DFT results

monoclinic Al$_3$As$_5$GaIn in Cm by PBEsol → harmonic mean of the directional hole effective masses 0.175 m₀, Voigt–Reuss–Hill shear modulus 37.10 GPa, Hill Young's modulus E$_H$ 94.17 GPa, Poisson's ratio ν$_H$ in the Hill approximation 0.269, empirically predicted hardness H$_V$ 5.603 GPa